Calculated properties

Crystal & Method & Remark & Rate constant k_ex(25 °C) per path for exchange with a surface atom [s⁻¹] & Rate constant k_ex(100 °C) per path for exchange with a surface atom [s⁻¹] & Rate constant k_ex(250 °C) per path for exchange with a surface atom [s⁻¹] & Rate constant k_ex(400 °C) per path for exchange with a surface atom [s⁻¹] \\
\hline
single W adatom on the Cu(100) surface whose outermost layer is one-quarter Mn & transition-state theory on RPBE & not checked against measurements; the adatom is metastable, as it's lower once it enters or rearranges the surface; functionals disagree on its spin; the added element's arrangement is assumed; the prefactor is assumed, and may be tenfold off & 110 & 20000 & 8.1e+06 & 2.4e+08 \\